DFT results

When Sm2Co(SO4)2(TeO3)2 (P-1, no. 2) is calculated with hybrid DFT (HSE06) (remark: 4f moments left out), the sizes of the largest moments within atomic spheres (Co) is 2.63 μB.